DFT results

Ba3Mg2Au4In2 [P-3m1] | DFT (r2SCAN) | Bader volume averaged over Ba sites 28.9 Å³ | Bader volume averaged over Mg sites 10.5 Å³ | Bader volume averaged over Au sites 41.4 Å³ | Bader volume averaged over In sites 29.0 Å³
monoclinic Sc2Co2Ge2C [C2/m] | DFT (r2SCAN) | Bader volume averaged over Sc sites 10.9 Å³ | Bader volume averaged over Co sites 12.7 Å³ | Bader volume averaged over Ge sites 19.9 Å³ | Bader volume averaged over C sites 12.6 Å³
monoclinic Ni5Pt6Al [C2/m] | DFT (r2SCAN) | Bader volume averaged over Ni sites 10.0 Å³ | Bader volume averaged over Pt sites 17.4 Å³ | Bader volume averaged over Al sites 4.7 Å³
trigonal CsY(SeO4)2 [P-3] | DFT (r2SCAN) | Bader volume averaged over Cs sites 37.5 Å³ | Bader volume averaged over Y sites 12.6 Å³ | Bader volume averaged over Se sites 8.5 Å³ | Bader volume averaged over O sites 18.6 Å³